Computed values

Task: estimate the HSE06 result for cubic Sc$_{5}$AgS$_{8}$ (F-43m, cubic) ((111) biaxial strain, ε = +1%).
Answer: calculated bandgap energy 2.4 eV